Computed values

Formula & Space group & Method & Computed band-gap energy (incl. SOC) [eV] \\
\hline
ZrCuIn & F-43m & hybrid DFT (HSE06) & 0.00 \\
Ca2Cu2Sn & Immm & DFT (r2SCAN) & 0.00 \\